{"compound": "ScBr3", "space_group": "R-3", "method": "rev-vdW-DF2", "remark": "has imaginary modes", "energy of a C2/m polymorph relative to this structure [eV per atom]": 0.002}
{"compound": "MoCl3", "space_group": "C2/c", "method": "rev-vdW-DF2", "remark": "open d shells are described poorly without a U", "energy of a C2/m polymorph relative to this structure [eV per atom]": 0.001}